* NiAl [Pm-3m, #221], vacancy-mediated migration of magnesium, substitutional on the Ni site, paired with V_Ni: r2SCAN QTAIM charge of Mg in the ground-state configuration 1.56 e, Mg magnetic moment in the lowest-energy configuration 0.0 Bohr magnetons, relaxation volume Ω_rel of the lowest-energy state 6.0 Å³, minimum Mg-Al distance in the ground state 2.60 Å, minimum Mg-Ni distance in the ground state 2.82 Å
* alpha-Al2O3 [R-3c], Zr on Al's site, charge +1, no free-carrier scattering, 1e20 defects/cm³, 300 K, relaxation-time approximation: PBEsol (partly with r2SCAN force constants) + T-matrix and Boltzmann transport (remark: the same calculation in r2SCAN missed its lab check on dopants that give free carriers; the defect's scattering is probably a little low) phonon frequency at 50% thermal conductivity accumulation 4.8 THz, phonon mean free path at 50% cumulative thermal conductivity 37 nm
* F at the Σ3 (111)[1-10] symmetric tilt grain boundary in fcc Cu, one solute atom per 0.66 nm²: PBEsol (remark: the same calculation in r2SCAN missed its lab check) impurity segregation energy from substitutional solution in bulk copper, energetically most favourable site (negative if bound) 0.00 eV
* gaseous Pt(O2CH), name: (formato)platinum: ωB97M-V//ωB97X-D3(BJ) (remark: not checked against measurements; unsure, as CCSD(T) disagrees) vertical detachment energy (VDE) of the structurally rearranged anion 2.54 eV
* amorphous Zn2SiO4, reaction Zn-O + H2O → Zn-OH + H-O of one molecule with one Zn-O bond, at one 2.07 Å bond picked as typical, with the attacked Zn bonded to 5 O, and the leaving O to 1 Si and 3 Zn at angles of 96°, 117° and 121° to the bond: r2SCAN+rVV10 (remark: a learned potential made the glass; a higher saddle may lie on the way) calculated band gap Eg at Γ for the transition structure 2.79 eV
* monoclinic HfO2, Va_{O}–Nb_{Hf} pair, 4-fold Hf-coordinated O site, mean distance 2.20 Å, total magnetic moment 1 μB for q = 0 and 2 μB for q = -1: HISS (remark: the host also self-traps holes; such values missed their lab check) vertical emission energy for radiative capture of a hole by the defect in charge state -1 4.32 eV, E_abs for hole photoemission to the valence band from q = 0 (vertical) 6.00 eV
* PdHg [P213, #198], at the r2SCAN equilibrium geometry: PBEsol average carrier speed at the Fermi level 6.50 ×10⁵ m/s
* ZrN [Fm-3m, #225], unsupported 0.46-nm-thick nanosheet with (100) faces, made, number of atomic layers N = 2: r2SCAN (remark: this method missed its lab check on elements' work functions) Φ 2.54 eV
* a 2-atom Co cluster on bare θ-TaN(0001), ending in Ta, lowest form found, unreacted with the surface: RPBE (remark: the same calculation in r2SCAN+rVV10 missed its lab check; its magnetic state differs between methods) Eb = [n E_adatom/slab − E_cluster/slab − (n − 1) E_slab]/n -0.04 eV, binding energy of one atom to the rest of the adsorbed cluster, relative to an isolated adatom (positive if bound) -0.09 eV, energy per atom relative to the bulk metal -0.03 eV, binding energy per atom relative to free atoms (positive = bound) 4.39 eV
* the reaction MoO(OH)* → MoO* + OH* on Mo(321): r2SCAN+rVV10//rev-vdW-DF2 (remark: this method puts whole depositions too far uphill) energy change of the surface reaction, each species adsorbed on its own -0.57 eV
* bare Ru(0001) surface, surface Ru atom (bonded to H and 9 Ru; level with the adsorbate-free surface's top heavy atom; one of 7 alike) beside the adsorbed product of the step SiH2* → SiH* + H* (earlier: SiH4 dissociates at its bond to H, then the fragment gives H to the face), at a coverage of 0.99/nm²: r2SCAN+rVV10 (remark: one H had left the Si atom beforehand, which the equation doesn't show; the product may have lower forms) Ru–H bond length 1.91 Å, shortest Ru–Ru bond length 2.58 Å, length of the longest ruthenium–ruthenium bond 2.71 Å
* gaseous IrCl2Br⁺, quartet, cation of: bromodichloroiridium: B2GP-PLYP-D3(BJ)//ωB97X-D3(BJ) (remark: a ground state's spin is unsure) ΔEel(quartet → doublet) -0.04 eV
* slab model of the monoclinic ZrO2 (001) surface (P21/c, free-standing, 6 cation layers), surface oxygen replaced by chlorine (2 Cl per O), 1 O exchanged per side per 27 Å²: HSE06 on r2SCAN+rVV10 geometries (remark: this method missed its lab check; the k-mesh can miss a band edge) bulk-referenced ionization potential (average of the two surfaces) 9.10 eV
* bare Rh(111) surface, Ti atom (bonded to 4 Cl, and to Rh of the surface) of intact adsorbed TiCl4, at a coverage of 1.01/nm²: PBEsol ΔSCF on r2SCAN+rVV10 geometries (remark: its lab check passed, but had no case like this; its calibration, in a metal, may not carry over; less sure for a transition metal in a compound) Ti 2p3/2 core-level binding energy relative to EF (calibrated against one experimental peak) 454.79 eV
* cubic Sc2O3, N_{O}, ground-state configuration in each charge state: HSE06 (remark: not checked against measurements) trap level Et − Ev (0/−) 2.19 eV, pressure dependence of the (0/-1) level above EV, d(ET − EV)/dP 5 meV/GPa, pressure coefficient of the (0/-1) transition level relative to the conduction band, as depth below the CBM 3 meV/GPa
* pristine rutile TiO2(110), etch step *OH + *OH → *O + H2O(g) (H2O forming from OH and a neighbouring OH; once the site has reacted with 2 HBr), surface area of 1.15 nm² per cell: r2SCAN+rVV10 (remark: not checked against measurements; sensitive to the slab's thickness; the initial surface may have a lower form) activation energy 1.47 eV, activation energy of the reverse reaction, measured from the adsorbed products 0.95 eV
* amorphous gallium zinc oxide with an atomic Ga:Zn ratio of 1:5, Zn atom (bonded to 3 O; to 4 O without the defect; 2.48 Å from the defect) at an O vacancy (charge +2; the missing O was bonded to 4 Zn; nearest metals Zn at 2.4 Å, Zn at 2.5 Å, Zn at 2.5 Å, Zn at 2.7 Å and Zn at 3.6 Å): LAK on r2SCAN geometries (remark: such values missed their lab check; a learned potential made the glass) ⁶⁷Zn C_Q 56.8 MHz
* (100) HfF4, reaction Hf(CH3COO)3* + F* → Hf vacancy + HfF(CH3COO)3(g) at a top Hf atom (originally bonded to 6 F), surface area of 1.52 nm² per cell: HSE06-D3(BJ)//r2SCAN+rVV10 (remark: not checked against measurements) desorption energy of the volatile etch product 5.04 eV
* third transition state in the aqueous cleavage of the Si-O bond of Si(CH2SiH3)(OH)2-OSiH3 (a cluster model of a low-k film or a silane's monolayer) by H3PO4, 3 further explicit waters, etchant at 1 mol/L, associative path; at this point: Si-O breaks and 2 H transfers: ωB97M-V/SMD//B3LYP-D4 bond order (Wiberg) of the Si–O linkage to the departing fragment 0.34, partial charge on the central Si from IAO population analysis 1.78 e, IAO charge on the leaving O -0.95 e
* H/Si(110) (H-capped everywhere but the reacting site), band of the antisymmetric deformation of GeH3 bonded to Ge (2 modes per cell) at the reacting site before the step GeH3* → GeH* + H2(g) (at two bonded surface atoms (Ge-GeH3 and Ge-H)), in-plane cell area of 1.3 nm²: PBEsol intensity-weighted band centre (harmonic) 836 cm⁻¹
* melt-quenched amorphous InGaZnO4 (quench rate 270 K/ps), O atom (bonded to 3 In and 1 Zn at 2.07 to 2.17 Å), quenched, defect-free, sample ID 5: r2SCAN with semicore states (remark: such values missed their lab check; a learned potential made the glass) ¹⁷O quadrupole coupling C_Q (eQV_zz/h) 1.60 MHz
* gaseous Si2F6, name: hexafluorodisilane: r2SCAN-D4//ωB97X-D3(BJ) (remark: this method's mean absolute error is over its lab check's limit) first vertical ionization energy 12.41 eV, EA_ad 0.73 eV
* gas-phase dissociation Al(NEt2)3 → Al(NEt2)2 + NEt2: B2GP-PLYP-D3(BJ)//ωB97X-D3(BJ) (remark: not checked against measurements) BDE(0 K) 3.97 eV
* single-silanol-terminated (101) surface of α-cristobalite SiO2 with a hydroxyl density of 4.9 nm⁻², etch step (*O)HfF3 + HF(g) → *OH + HfF4(g) (HF breaking the last Hf-O back bond; once the site has reacted with 2 HF; Hf in place of the reacting Si atom; the site also has a dative bond to *OH), simulation cell of 1.63 nm²: transition-state theory on rev-vdW-DF2//r2SCAN+rVV10 (remark: r2SCAN+rVV10 missed its lab check on barriers; the products lie above the transition state; the reference surface relaxed to a lower form) log₁₀[r(1 Torr, 250 °C)/s⁻¹] for reaction from the gas phase (r per free site) 1.7, log₁₀[r(1 Torr, 600 °C)/s⁻¹] for reaction from the gas phase (r per free site) 1.7, log10(k/s⁻¹) for barrier crossing from the adsorbed state at 25 °C 1.1, log10(k/s⁻¹) for barrier crossing from the adsorbed state at 250 °C 5.6, log10(k/s⁻¹) for barrier crossing from the adsorbed state at 600 °C 7.9